- gas-phase ion-pair formation e⁻ + VCpF → VCp⁺ + F⁻ + e⁻: B2GP-PLYP-D3(BJ)//ωB97X-D3(BJ) (remark: not checked against measurements) thermochemical threshold at 0 K 8.90 eV
- gas-phase dissociative ionization e⁻ + BCl2(StBu) → BCl2 + StBu⁺ (rearranged) + 2 e⁻: CCSD(T)//ωB97X-D3(BJ) (remark: not checked against measurements) thermochemical threshold at 0 K 10.87 eV
- gas-phase dissociative electron attachment e⁻ + BMe2(hfac) → BMe(hfac)⁻ + CH3, hfac: hexafluoroacetylacetonato: r²SCAN-D4//ωB97X-D3(BJ) (remark: not checked against measurements) thermochemical threshold at 0 K -0.24 eV
- gas-phase ion-pair formation e⁻ + La(OH)(OEt)2 → La(OH)(OEt)⁺ + OEt⁻ + e⁻: PBE0-D3(BJ)//ωB97X-D3(BJ) (remark: not checked against measurements) thermochemical threshold at 0 K 7.78 eV
- gas-phase dissociative electron attachment e⁻ + Ru(NH2)(hfac)(CO)2 → Ru(hfac)(CO)2⁻ + NH2, hfac: hexafluoroacetylacetonato: ωB97M-V//ωB97X-D3(BJ) (remark: not checked against measurements) thermochemical threshold at 0 K -0.28 eV
- gas-phase dissociative ionization e⁻ + HfCp(NH2)2 → Hf(NH2)2⁺ + Cp + 2 e⁻: CCSD(T)//ωB97X-D3(BJ) (remark: not checked against measurements) thermochemical threshold at 0 K 10.67 eV
- gas-phase ion-pair formation e⁻ + WCl5(OtBu) → WCl5⁻ + OtBu⁺ (rearranged) + e⁻: r²SCAN-D4//ωB97X-D3(BJ) (remark: not checked against measurements) thermochemical threshold at 0 K 5.94 eV
- gas-phase dissociative electron attachment e⁻ + SiCl3(hfac) → SiCl2(hfac) + Cl⁻, hfac: hexafluoroacetylacetonato: PBE0-D3(BJ)//ωB97X-D3(BJ) (remark: not checked against measurements) thermochemical threshold at 0 K -1.21 eV
- the gas-phase dissociative electron attachment e⁻ + InBr3(SMe2) → InBr3⁻ + Me2S: CCSD(T)//ωB97X-D3(BJ) (remark: not checked against measurements) thermochemical threshold at 0 K -1.34 eV
- the gas-phase dissociative electron attachment e⁻ + W(CO)4(py) → W(CO)3(py)⁻ + CO, py: pyridine: PBE0-D3(BJ)//ωB97X-D3(BJ) (remark: not checked against measurements) thermochemical threshold at 0 K 0.12 eV
- dissociative ionization of gaseous Co(CO)(NO)(N2) to Co(NO)(N2)⁺ + CO + 2e⁻ by electron impact: CCSD(T)//ωB97X-D3(BJ) (remark: not checked against measurements; some of this molecule's thresholds have a large triples correction) thermochemical threshold at 0 K 8.68 eV
- the gas-phase dissociative electron attachment e⁻ + CrO2(OiPr)2 → CrO(OiPr)2⁻ + O: PBE0-D3(BJ)//ωB97X-D3(BJ) (remark: not checked against measurements; the double hybrid and the other functionals disagree) thermochemical threshold at 0 K 2.54 eV
- gas-phase dissociative electron attachment e⁻ + YCp2(SH) → YCp2⁻ + SH: r²SCAN-D4//ωB97X-D3(BJ) (remark: not checked against measurements) thermochemical threshold at 0 K 3.73 eV
- gas-phase dissociative electron attachment e⁻ + SnCl3(NMe2) → SnCl3 + NMe2⁻: CCSD(T)//ωB97X-D3(BJ) (remark: not checked against measurements) thermochemical threshold at 0 K 2.13 eV
- gas-phase dissociative electron attachment e⁻ + Y(allyl)3 → Y(allyl)2 + allyl⁻: r²SCAN-D4//ωB97X-D3(BJ) (remark: not checked against measurements) thermochemical threshold at 0 K 2.63 eV
- gas-phase ion-pair formation e⁻ + InMe3(NCMe) → InMe2(NCMe)⁺ + CH3⁻ + e⁻, NCMe: acetonitrile: CCSD(T)//ωB97X-D3(BJ) (remark: not checked against measurements) thermochemical threshold at 0 K 7.60 eV
- gas-phase dissociative ionization e⁻ + Hf(NMe2)2(OMe) → Hf(NMe2)(OMe) + NMe2⁺ (rearranged) + 2 e⁻: r²SCAN-D4//ωB97X-D3(BJ) (remark: not checked against measurements) thermochemical threshold at 0 K 9.97 eV